First-principles data

formula; symmetry; case; method; result
Pd12AuBi3; P4/mmm; -; BEEF-vdW; near-Fermi-level density of states (DOS, window half-width ≈ 0.4 eV) 0.568 states/eV per atom
ordered LaPd2Sb1.5As0.5; #115; -; MS1; near-Fermi-level density of states (DOS, window half-width ≈ 0.4 eV) 0.364 states/eV per atom
PdCuTe4; P2/m; -; DFT-r2SCAN; near-Fermi-level density of states (DOS, window half-width ≈ 0.4 eV) 0.507 states/eV per atom
Sr2Au4GaAl3; P-4m2; neutral Sr vacancy, 30-atom cell; rSCAN; near-Fermi-level density of states (DOS, window half-width ≈ 0.4 eV) 0.453 states/eV per atom
Mo2Ga2C; #194; Al_Mo defect, 8.33% Al-doped; DFT-PBEsol; near-Fermi-level density of states (DOS, window half-width ≈ 0.4 eV) 0.411 states/eV per atom
Cu2ZnAl2; #13; -; DFT-PBEsol; near-Fermi-level density of states (DOS, window half-width ≈ 0.4 eV) 0.233 states/eV per atom
Sr4Nb3O10; #139; neutral v_Sr defect (12-fold site), 34-site supercell; HSE12; near-Fermi-level density of states (DOS, window half-width ≈ 0.4 eV) 0.166 states/eV per atom
RhSn2; I4/mcm; Cd substituting for Sn, 1 in 16; optB88-vdW; near-Fermi-level density of states (DOS, window half-width ≈ 0.4 eV) 0.422 states/eV per atom
L21 Co2FeAl; -; Cu_Fe defect, substituted fraction x = 1/8; DFT-r2SCAN; "near-Fermi-level density of states (DOS, window half-width ≈ 0.4 eV) 0.396 states/eV per atom; spin polarization ratio near the Fermi energy -11.43 %; cell spin magnetic moment 38.94 μB; largest atomic spin magnetic moment 2.981 μB"
Nb5MoSn2; #115; neutral C_i defect, 32-site supercell; SG4; near-Fermi-level density of states (DOS, window half-width ≈ 0.4 eV) 0.840 states/eV per atom
Zr2TiNbN4; #99; Cl_N defect (next to 4 Nb, 1 Ti and 1 Zr), substituted fraction x = 1/16; DFT-PBEsol; near-Fermi-level density of states (DOS, window half-width ≈ 0.4 eV) 0.417 states/eV per atom
Sc8As3SeS4; #166; I_S defect (site 1 of 2), substituted fraction x = 1/8; MGGAC; near-Fermi-level density of states (DOS, window half-width ≈ 0.4 eV) 0.450 states/eV per atom